Simulation summary

Cl₅FeMgTl (C2/c, #15) was studied in r²SCAN+U+rVV10, where its ΔH_f equals -1.52 eV per atom.
Al₂Sc₅ (R3̄m, #166) was studied in r²SCAN, where its ρλ product along the least favorable axis equals 37.6 ×10⁻¹⁶ Ω m².
indium β-alumina (Al₁₁InO₁₇) was studied in r²SCAN, where its electron density-of-states effective mass equals 4.1 m₀, its effective density of states at the conduction band edge at room temperature equals 2.1e+20 cm⁻³, its spacing of the two lowest CBs equals 0.00 eV, its hole effective mass m_h* equals 4.6 m₀, its hole density-of-states effective mass equals 8.1 m₀ and its effective valence band density of states (300 K) equals 5.8e+20 cm⁻³.
Within r²SCAN, La4Ag3In2 (C2/m) is found to have a log-log slope of magnetic moment versus volume of 0.78 and a bulk modulus B of 46.7 GPa.
Cs₄O₄Os (I4/m, #87) was studied in r²SCAN, where its first-neighbor distance r(Os–O) equals 1.90 Å and its first-neighbor distance r(Cs–O) equals 2.83 Å.
Within HSE, Ba₂S₃ (I4₁md, #109) is found to have a calculated VBM–CBM gap of 2.57 eV.
Within r²SCAN, AgLiPu₂S₄ (P2/m, #10) is found to have an electron band mass of 9.80 m₀.
AuGeLa₃Se₇ (P6₃, #173) was studied in r²SCAN+rVV10, where its electron band mass equals 0.65 m₀.
Within r²SCAN, AlIr₅Nb₄ (P4/mmm, #123) is found to have a volume-normalized absorption cross section of a small nanosphere in water (400–700 nm) of 8.8 μm²/μm³ and a volume-normalized absorption cross section of a small nanosphere in water (700–1350 nm) of 6.8 μm²/μm³.
Within r²SCAN + spin-orbit coupling, Cl₈Cs₃K₄Rb (R3̄m, #166) is found to have a SOC-induced valence-band spin splitting of 0.00 meV, a valence-band spin-splitting coefficient α of 0.00 eV Å, a conduction-band spin splitting Δ_c of 0.00 meV and a coefficient α of the linear-in-k spin splitting in the conduction band of 0.00 eV Å.
Within r²SCAN shifted to the HSE06 gap, MgMn5Se6 (C2/m) is found to have a calculated absorption onset energy minus bandgap of 0.56 eV, a photon energy at which the direct absorption coefficient reaches 10 μm⁻¹ of 3.14 eV, a coefficient of direct absorption for 589 nm light of 0.00 per μm and a theoretical maximum power conversion efficiency of a 0.5 μm thick solar cell from direct absorption of 6.4 %.
Within r²SCAN, Ni3ZnB (P63/mmc) is found to have a Ni 3d orbital occupancy per atom of 8.9, a barycentre of the filled part of the Ni 3d band referenced to the Fermi energy of -2.17 eV, a Zn 3d orbital occupancy per atom of 10, a barycentre of the filled part of the Zn 3d band referenced to the Fermi energy of -7.21 eV, a B 2p orbital occupancy per atom of 2.7 and a barycentre of the filled part of the B 2p band referenced to the Fermi energy of -5.45 eV.
Br₄I₂Rb₂Re (I4/m, #87) was studied in r²SCAN+rVV10 shifted to the HSE06 gap, where its calculated absorption onset energy minus bandgap equals 0.14 eV, its photon energy at which the direct absorption coefficient reaches 10 μm⁻¹ equals 2.90 eV, its coefficient of direct absorption for 589 nm light equals 0.00 per μm and its theoretical maximum power conversion efficiency of a 0.5 μm thick solar cell from direct absorption equals 6.3 %.
Within r²SCAN+rVV10, GeSeTe₃Zr (Cmc2₁, #36) is found to have a G-modulus of 17.9 GPa, an elastic modulus (E) of 44.0 GPa, a Poisson ratio of 0.23, a D_calc of 5.97 g/cm³, a bulk modulus B of 23.6 GPa and a universal anisotropy of 1.4.
Within r²SCAN+rVV10, Rb2KEuCl6 (R-3m) is found to have a ΔH_f of -2.30 eV per atom.
Within r²SCAN+rVV10, AuGa₂LiTe₄ (I4̄, #82) is found to have an energy spacing of the two uppermost valence bands of 0.01 eV.
Ba₂Cu₃F₁₄Mg (P1̄, #2) was studied in r²SCAN, where its total magnetic moment per atom equals 0.00 Bohr magnetons per atom.
Within r²SCAN, Cr₃GaS₅ (P1, #1) is found to have a mean Bader basin volume V_Bader of Ga of 26.4 Å³, a mean Bader basin volume V_Bader of Cr of 9.5 Å³ and a mean Bader basin volume V_Bader of S of 23.3 Å³.
Au₂IrSc (P4/mmm, #123) was studied in r²SCAN, where its imaginary dielectric function ε_2 (interband only) at 3 eV equals 22 and its imaginary dielectric function ε_2 (interband only) at 5 eV equals 7.2.
Within r²SCAN+rVV10, BiSn₂Sr₂ (P4/mbm, #127) is found to have a wavelength of the dip in R(λ) of 410 nm and a dip reflectance of 45 %.
Within r²SCAN, CuAgGa4 (P4/mmm) is found to have a bare Drude plasma energy of 7.50 eV, an unscreened plasma energy (minimum over polarisation directions) of 6.53 eV, a lowest plasmon excitation energy of 13.66 eV, a plasmonic figure of merit −ε′/ε″ at 633 nm of 0.51, a solar absorptivity of the opaque material of 22 % and a visible transmittance T_vis at a film thickness of 10 nm of 11 %.
Tb2Cu(SO4)2(TeO3)2 (P-1) was studied in r²SCAN+U, where its mean Bader basin volume V_Bader of Tb equals 13.6 Å³, its mean Bader basin volume V_Bader of Cu equals 8.9 Å³, its mean Bader basin volume V_Bader of Te equals 18.0 Å³, its mean Bader basin volume V_Bader of S equals 3.5 Å³ and its mean Bader basin volume V_Bader of O equals 14.5 Å³.
F₅KSb (Cm, #8) was studied in r²SCAN, where its energy spacing of the two uppermost valence bands equals 1.33 eV.
Zn3SnS2F6 (P-3m1) was studied in r²SCAN, where its energy spacing of the two uppermost valence bands equals 0.00 eV.